We ran r2SCAN with HSE06 band edges on Re on Al's site in zinc-blende AlP (F-43m) and found that its ZPL energy for electron capture by the +1 charge state is 1.25 eV, its structural relaxation energy after a defect of charge +1 captures an electron is 0.16 eV, its mean phonon energy of the q → q − 1 electron-capture transition with q = +1 is 44 meV, its Huang–Rhys factor (lower bound) for electron capture in the +1 charge state is 3.8, its classical ΔE_b for nonradiative electron capture at charge +1 is 1.79 eV and its spectral width of the emission at T = 300 K (e⁻ capture, initial q = +1) is 0.24 eV.
We ran DD-RSH-CAM on interstitial Fe in zinc-blende GaSb (F-43m) (remark: an unsure finite-size correction; a lower state may be missing; this method missed its lab check on levels) and found that its ZPL energy for electron capture by the +2 charge state is 0.66 eV, its structural relaxation energy after a defect of charge +2 captures an electron is 0.07 eV, its mean phonon energy of the q → q − 1 electron-capture transition with q = +2 is 21 meV, its Huang–Rhys factor (lower bound) for electron capture in the +2 charge state is 3.3, its classical ΔE_b for nonradiative electron capture at charge +2 is 1.27 eV and its peak photon energy emitted if electron capture by the +2 charge state is radiative is 0.59 eV.
When Pb at the Al position in ordered In₀.₅Al₀.₅P (No. 115) is calculated with DD-RSH-CAM (remark: this method missed its lab check on levels), the E_ZPL (hole capture, initial charge 0) is 1.56 eV, the reorganisation energy λ for hole capture by a centre of charge 0 is 0.28 eV, the mean phonon energy ħω for hole capture at q = 0 is 35 meV, the lower-bound Huang-Rhys factor for capture of a hole by the defect with charge 0 is 7.9, the crossing-point barrier for nonradiative multiphonon hole capture by the center in charge state 0 is 1.49 eV and the free-to-bound emission peak (radiative hole capture, initial q = 0) is 1.28 eV.
When Cl on C's site in B4C (Cm) (on the 2a site with 4 B neighbours at a mean 1.56 Å) is calculated with HSE, the ZPL energy for electron capture by the +3 charge state is 1.99 eV, the structural relaxation energy after a defect of charge +3 captures an electron is 0.20 eV, the mean phonon energy of the q → q − 1 electron-capture transition with q = +3 is 80 meV, the Huang–Rhys factor (lower bound) for electron capture in the +3 charge state is 2.5, the classical ΔE_b for nonradiative electron capture at charge +3 is 4.05 eV and the peak photon energy emitted if electron capture by the +3 charge state is radiative is 1.79 eV.